At the r2SCAN ΔSCF on r2SCAN+rVV10 geometries level, a Si atom (in C8H11O2Si; bonded to 2 O and C, and to O of the surface) of the adsorbed product of the step O-H* + SiPh(OMe)3 → O-SiPh(OMe)2* + MeOH on hydroxylated α-Al2O3(0001), with 15.3 bridging OH per nm² (coverage 0.73 per nm²) (remark: not checked against measurements; the product may have lower forms) shows a core-level Si 2p3/2 binding-energy shift (relative to Si bonded to 3 O and C in gaseous SiPh(OMe)3) of -0.80 eV, an initial-state part of the Si 2p3/2 shift (relative to Si bonded to 3 O and C in gaseous SiPh(OMe)3) of 0.04 eV and a final-state (screening) part of the Si 2p3/2 shift (relative to Si bonded to 3 O and C in gaseous SiPh(OMe)3) of -0.84 eV.
According to PBEsol ΔSCF on r2SCAN+rVV10 geometries, a Si atom (in C4H12NO3Si; bonded to N and 2 C, and to O of the surface) of the adsorbed product of the step O-SiMe2(NMe2)* + O3 → O-SiMe2(NMeCH2-OOOH)* (earlier: SiMe2(NMe2)2 binds at O-H and loses NMe2 as HNMe2) on low-cristobalite SiO₂ (101) facet terminated by single silanols at 4.9/nm² (at a coverage of 0.61/nm²) (remark: not checked against measurements; the product may have lower forms) has a core-level Si 2p3/2 binding-energy shift (relative to Si bonded to 2 N and 2 C in gaseous SiMe2(NMe2)2) of 1.15 eV.
At the HSE06 ΔSCF on r2SCAN+rVV10 geometries level, a Si atom (in C3H7Cl2Si; bonded to C and 2 Cl, and to O of the surface) of reacted Si(nPr)Cl3 (split into C3H7Cl2Si (on O) and Cl (on Hf)) on amorphous HfO₂ bearing 6.7 OH groups per square nanometer (at a coverage of 0.84/nm²) (remark: not checked against measurements; one small patch, and a learned potential made the glass; other products may be lower) shows a core-level Si 2p3/2 binding-energy shift (relative to Si bonded to C and 3 Cl in gaseous Si(nPr)Cl3) of -1.85 eV.